DFT results

With harmonic transition-state theory on r2SCAN+rVV10//rev-vdW-DF2, we obtain for the reaction Ru(PhEt)(chd)* → Ru(cyclo[CH2CHCHCHCHCH])(PhEt)* + H* on Ru(10-15) precovered with 5.9 CO per nm² (1.69 nm² cell, PhEt: ethylbenzene, chd: 1,3-cyclohexadiene) (remark: the same calculation in rev-vdW-DF2 missed its lab check on clean surfaces' barriers; may be too fast, as any rise to the separated fragments isn't counted) a log10(s$_{r}$) at 300 °C, with s$_{r}$ the reactive sticking coefficient without blocking by the layer of 0.0.